* amorphous InGaZnO4, O atom (bonded to 2 Ga and 2 Zn at 1.83 to 2.38 Å), defect-free, quenched sample 6: r²SCAN (remark: such values missed their lab check; a learned potential made the glass) electric quadrupole coupling constant C_Q of the O-17 nucleus -4.25 MHz, asymmetry η<sub>Q</sub> of the quadrupole coupling tensor 0.56